DFT results

Q: What does r²SCAN give for Sc2InGa2N5 (R3m) (P = 1.5 GPa)?
A: The length of lattice vector a is 3.136 Å, the c lattice constant is 38.13 Å, the crystal density is 6.353 g/cm^3 and the mean nearest-neighbour distance is 2.195 Å.

Q: What does r²SCAN+D3(BJ) give for HfSnS2Te2 (P-3m1) (+2% biaxial strain in the (0001) plane)?
A: The length of lattice vector a is 3.874 Å, the c lattice constant is 12.46 Å, the crystal density is 6.321 g/cm^3, the mean nearest-neighbour distance is 2.748 Å, the smallest first-neighbour distance of tellurium is 2.862 Å and the distance from Te to its farthest first-shell neighbor is 2.862 Å.